Simulation summary

compound, symmetry, system, method, remark, result
AlGaSb5Tl3, Imm2, -1.6% biaxial strain in the (010) plane, r2SCAN meta-GGA, -, average volume per atom 33.2 Å3/atom
Mn2WZn, P4/mmm, -, r2SCAN meta-GGA, doubtful; without LO-TO splitting, ω_max(Γ) 222 cm-1
Al2O6Zn3, R3m, -, HSE06 hybrid DFT, doubtful: it includes the strain energy of another functional's geometry, E_form -2.22 eV per atom
Nb3ReSn4W4, Amm2, -, r2SCAN+rVV10, -, E_form 0.00 eV per atom
Ir4Nb5Pd, P4/mmm, +2% uniaxial strain along [001], r2SCAN meta-GGA, -, lattice constant a 2.835 Å; unit-cell edge length c 19.97 Å; mass density 13.86 g/cm3; mean nearest-neighbour distance 2.803 Å; shortest center-to-vertex distance in the Ir coordination polyhedron 2.781 Å; maximum first-shell bond length around iridium 2.835 Å
AsCd2Sb3Sn2, C2, -, r2SCAN meta-GGA, -, E_form -0.10 eV per atom
Fe2Pt3Ni2, I4mm, -, r2SCAN meta-GGA, doubtful: it includes the strain energy of another functional's geometry, E_form -0.17 eV per atom
Ge3N4O2Si, P1, +1.5% biaxial strain in the (001) plane, SevenNet-0 (machine-learned potential), -, strain energy 3.725 meV/atom; average in-plane stress (σ_xx + σ_yy)/2 (tensile > 0) 2.894 GPa